DFT results

ordered MoS0.5SeTe0.5 (space group P3m1, No. 156), ε_[0001] = -1.5%, uniaxial | GGA-PBEsol | theoretical electronic band gap 0.3 eV
ordered Mg0.5Zn0.5O (space group P3m1, No. 156), +3% (0001) biaxial strain | revPBE | conduction-band effective mass 0.24 m_0
ordered MoS1.5Se0.5, 2D sheet, +0.5% equibiaxial in-plane strain | HSE06@PBE | theoretical electronic band gap 2.2 eV
ordered CdS0.5Te0.25Se0.25 (space group P1, No. 1) | SevenNet-0 (machine-learned potential) | formation energy per atom -0.6 eV atom⁻¹
MoSiC2 (space group Ima2, No. 46) | PET-OMAD-S (machine-learned potential) | modulus of rigidity (Hill average) 75.61 GPa | modulus of elasticity (Hill average) 203.1 GPa | maximum phonon frequency at Γ (simulation cell) 773.5 1/cm | relative energy E_rel (reference: R3m ordering) 69.72 meV/atom
Mn2STe (space group P-6m2), +3.6% shear strain between [11-20] and [0001] | GGA-PBE | average nearest-neighbor distance 2.588 Å | shortest Te–neighbor distance in the first coordination shell 2.813 Å | longest Te–X distance (X = first-shell neighbor) 2.824 Å
In2Ga2PAs2Sb (space group Pmm2), +1.6% uniaxial strain along [001] | GGA-PBEsol | theoretical electronic band gap 0.0 eV
Co3PtSi4 (space group R3) | PET-OMat-S (machine-learned potential) (remark: without LO-TO splitting) | ω_max(Γ) 394 1/cm
WReS3Se (space group P3m1, No. 156) | PBE+D3(BJ) | cell volume per atom 18 Å3/atom
Sn2CGe (space group P3m1) | MACE-MPA-0 (machine-learned potential) | formation energy per atom 0.6 eV atom⁻¹
Sn2Ge3SiN8 (space group C2/m), +0.8% uniaxial strain along [100] | HSE06@PBE | theoretical direct band gap 2.131 eV
ordered In0.875Ga0.125 (space group Cmmm, No. 65) | PET-OMat-S (machine-learned potential) | cell volume per atom 26 Å3/atom